Calculated properties

ZrTaSnSe6 (P3m1, trigonal) was studied in r2SCAN meta-GGA, where its density of states within about 0.2 eV of the Fermi level equals 0.293 states/eV per atom.
Within PBEsol on HSE06 bands with spin–orbit coupling, InSi3C3N (Pm, monoclinic) is found to have an electron mobility at 300 K (mean over directions) of 382.3 cm²/(V s) and a hole mobility at 300 K (mean over directions) of 56.19 cm²/(V s).
SnSi7 (P-4m2) was studied in DFT (PBEsol), where its volume equals 21.6 Å³/atom.
CaPb2Br6 (R-3m, rhombohedral) was studied in DFT-LDA, where its formation energy equals -1.55 eV/atom.
Within AM05, ZrPdPt7 (Fmm2, orthorhombic) is found to have a density of states within about 0.4 eV of the Fermi level of 0.858 states/eV per atom.
Ba2SrPbSe4 (P2/m, monoclinic) ((001)-plane biaxial strain: +2.25%, cell clamped out of plane) was studied in B3PW91, where its calculated smallest direct gap equals 3.322 eV.
Hf2ZnN (P6_3/mmc, hexagonal) was studied in HSE06 hybrid DFT, where its volume equals 15.7 Å³/atom.
Within optB88-vdW, Au2AgZn (Fm-3m, cubic) (pressure: 16 GPa) is found to have a volume of 15.4 Å³/atom.
BaAuZn2Ga (Imm2, orthorhombic) was studied in DFT (PBEsol) (remark: without LO-TO splitting), where its highest zone-center phonon equals 176 cm-1.
Within r²SCAN+D4+SOC, Ca4BiTe2I (I4/mmm, tetragonal) is found to have a volume of 33.0 Å³/atom.
Zr2CoIr3In2 (C222, orthorhombic) ((010)-plane biaxial strain: +3%, cell clamped out of plane) was studied in r²SCAN+rVV10, where its density of states within about 0.2 eV of the Fermi level equals 0.350 states/eV per atom, its energy relative to the unstrained cell equals 37.85 meV/atom and its mean in-plane stress, positive in tension equals 11.28 GPa.
Within HSE06 hybrid DFT, Rh2AgGe (P4/mmm, tetragonal) is found to have a lowest optical phonon at the zone centre (negative if imaginary) of 57.31 cm⁻¹.
Within DFT (PBEsol), KPd2H (Fd-3m, cubic) is found to have a formation energy of -0.17 eV/atom.
HgGa2S2Se2 (C2, monoclinic) (pressure: 1 GPa) was studied in HSE06 hybrid DFT, where its calculated smallest direct gap equals 2.200 eV.
Within DFT-LDA, YCoIn2 (Cmcm) (remark: doubtful: it includes the strain energy of another functional's geometry) is found to have a formation energy of -0.39 eV/atom.
Within HSE06+D3(BJ), ReMo2S3Se2Te (Cm, monoclinic) is found to have a calculated band gap of 0.00 eV.
Hf6PtAl2 (P-62m, hexagonal) (-3% equibiaxial strain in (11-20)) was studied in SevenNet-0 (machine-learned potential), where its energy relative to the unstrained cell equals 9.427 meV/atom and its mean in-plane stress, positive in tension equals -2.598 GPa.
Cd2Zn2Se3Te (Pm, monoclinic) (shear strain of +6.75% between the [001] and [010] directions) was studied in r2SCAN meta-GGA, where its energy relative to the unstrained cell equals 7.308 meV/atom and its shear stress equals 1.275 GPa.
Ga2Al3As5 (Imm2, orthorhombic) was studied in r2SCAN meta-GGA, where its lattice constant a equals 4.015 Å, its lattice constant b equals 20.06 Å, its lattice constant c equals 5.672 Å, its density equals 4.326 g/cm³ and its mean distance to the nearest neighbour equals 2.455 Å.
Nb2Mo2V3CrC4 (I4mm, tetragonal) was studied in SevenNet-0 (machine-learned potential), where its transverse speed of sound in a polycrystal equals 3.185 km/s and its elastic Debye temperature equals 471.3 K.
ScRhAu2 (P4/mmm, tetragonal) (-3% [110] uniaxial strain) was studied in DFT (PBEsol), where its volume equals 16.0 Å³/atom.
Within HSE06 hybrid DFT, MgAl5 (P-6m2, hexagonal) is found to have a calculated band gap of 0.00 eV.
Within HSE06 hybrid DFT, Ga4P3As (P3m1, trigonal) is found to have a density of 4.413 g/cm³, a mean distance to the nearest neighbour of 2.381 Å, a lattice constant a of 3.891 Å, a lattice constant c of 12.82 Å and a mean distance from the Ga site to its 4 nearest neighbours of 2.390 Å.
KLaO2 (P6_3/mmc, hexagonal) was studied in r2SCAN meta-GGA, where its electron effective mass equals 0.99 m_e.